First-principles data

initially bare TiN(100), after adsorbing 16.8 Cl per nm², removal of one surface atom as TiCl3(g), 0.71 nm² cell by r2SCAN+rVV10 (remark: not checked against measurements; a rebuilt layer, which a real surface needn't reach; an upper bound; the slab may be too thin) → lowest removal energy found among the sites, with any ligands supplied by the surface 1.86 eV
rearranged form of amorphous Si3N4 with F and NH, after replacing 2.6 N per nm² by 3 F each, removal of one surface atom as SiF4(g), 1.16 nm² slab cell by RPBE//r2SCAN+rVV10 (remark: not checked against measurements; a rebuilt layer, which a real surface needn't reach; an upper bound; one patch of a glass that a learned potential made) → lowest removal energy found among the sites, with any ligands supplied by the surface 1.65 eV
hydroxyl-terminated monoclinic-phase HfO2(001) carrying 7.6 bridging OH groups per nm², after 7.6 OH groups per nm² were each replaced by one Br, removal of one surface atom as HfBr4(g), 1.05 nm² slab cell by HSE06//r2SCAN+rVV10 (remark: not checked against measurements; an upper bound) → lowest removal energy found among the sites, with any ligands supplied by the surface 0.57 eV
rearranged configuration of a-Al2O3 with surface OH after HCl adsorption at 3.6 molecules/nm², removal of one surface atom as AlCl3(g), 1.11 nm² slab cell by RPBE//r2SCAN+rVV10 (remark: not checked against measurements; a rebuilt layer, which a real surface needn't reach; an upper bound; one patch of a glass that a learned potential made) → lowest removal energy found among the sites, with any ligands supplied by the surface 1.63 eV
rearranged form of bare C54-TiSi2(001), after adsorbing 11.5 Cl per nm², removal of one surface atom as SiCl4(g), 1.57 nm² cell by rev-vdW-DF2//r2SCAN+rVV10 (remark: not checked against measurements; a rebuilt layer, which a real surface needn't reach; an upper bound) → lowest removal energy found among the sites, with any ligands supplied by the surface 1.25 eV
F-substituted a-InGaZnO4 (initially bare, 1.7 O nm⁻² replaced, 2 F for each), removal of one surface atom as ZnF2(g), 1.16 nm² slab cell by RPBE//r2SCAN+rVV10 (remark: not checked against measurements; an upper bound; one patch of a glass that a learned potential made) → lowest removal energy found among the sites, with any ligands supplied by the surface 2.42 eV
monolayer MoS2 with 2.9 × 10¹⁴ cm⁻² of adsorbed oxygen, removal of one surface atom as SO2(g), 1.40 nm² slab cell by RPBE//r2SCAN+rVV10 (remark: not checked against measurements; an upper bound; this coverage is unstable against its neighbours, or a lower structure was missed) → lowest removal energy found among the sites, with any ligands supplied by the surface -0.02 eV
(010)-oriented NiSi (Pnma axes, b shortest) with 10.6 fluorine atoms per square nanometer adsorbed on its previously bare surface, removal of one surface atom as Ni(g), 1.13 nm² slab cell by rev-vdW-DF2//r2SCAN+rVV10 (remark: not checked against measurements; a rebuilt layer, which a real surface needn't reach; an upper bound; the starting surface has a lower form) → lowest removal energy found among the sites, with any ligands supplied by the surface 5.66 eV